Calculated properties

Na5Cd12In12 [I-43m] by r2SCAN meta-GGA → plasmonic FOM (−Re ε/Im ε) at 250 nm 3.13, reflectance (250 nm) 80 %